Computed values

At the r2SCAN level, the (001) surface of VAu3 in P4/nmm (13.3 Å film) shows a WF of 5.01 eV.